Calculated properties

With LAK on r2SCAN geometries, we obtain for a Ga atom (bonded to 5 O; 3.60 Å from the defect) at an O vacancy holding two H (charge +2; as one H on metal and a hydroxyl; the missing O was bonded to 2 In and 2 Ga; nearest metals Ga at 1.8 Å, Ga at 1.9 Å, In at 2.7 Å, In at 3.2 Å and Ga at 3.5 Å) in a-InGaO (In:Ga = 2:1) (remark: such values missed their lab check; a learned potential made the glass; includes a lasting rearrangement of the glass) a ⁷¹Ga C_Q of -19.7 MHz.
Calculations on a Ga atom (bonded to 4 O; to 5 O without the defect; 3.42 Å from the defect) at an O vacancy (charge +2; the missing O was bonded to 2 Ga and 1 Zn; nearest metals Ga at 2.3 Å, Ga at 2.5 Å, Ga at 2.6 Å, Zn at 3.1 Å and Ga at 3.4 Å) in a-GaZnO (Ga:Zn = 2:1) with LAK on r2SCAN geometries (remark: such values missed their lab check; a learned potential made the glass) yield a ⁷¹Ga C_Q of 13.9 MHz.